First-principles data

Calculations on MoReTe4 (space group P-6m2) (under 2 GPa) with rev-vdW-DF2 yield a density of states within about 0.2 eV of the Fermi level of 0.646 states/eV per atom.
With rev-vdW-DF2, we obtain for ZrI2 (space group P-3m1) a density of states within about 0.2 eV of the Fermi level of 0.571 states/eV per atom, a mean Fermi velocity of 3.170 10⁵ m/s and an energy relative to the R3m structure of 110.2 meV/atom.
Calculations on Ir3Si (space group I4/mcm) with LAK (remark: doubtful: the average over energy may be far from the value at the Fermi level itself, and can even change the other way) yield a density of states within about 0.2 eV of the Fermi level of 0.509 states/eV per atom.
Calculations on W3MoSi2 (space group Fmm2) with DFT-r2SCAN yield a density of states within about 0.2 eV of the Fermi level of 0.574 states/eV per atom.
With OFR2, we obtain for Nb2BiS6 (space group C2/m) a density of states within about 0.2 eV of the Fermi level of 0.157 states/eV per atom.
Calculations on Ta8Pb (space group I4/mmm) with MS-B86bl yield a density of states within about 0.2 eV of the Fermi level of 0.988 states/eV per atom.
Calculations on CdSnS (space group P3m1) (-1.2% biaxial strain in the (0001) plane) with HSE12s yield a density of states within about 0.2 eV of the Fermi level of 0.286 states/eV per atom and a mean Fermi velocity of 8.302 10⁵ m/s.
With OFR2, we obtain for Ba2Co3O5 (space group Immm) a density of states within about 0.2 eV of the Fermi level of 0.419 states/eV per atom, a spin polarisation near the Fermi level of -37.81 % and a largest spin moment on one atom of 2.369 μB.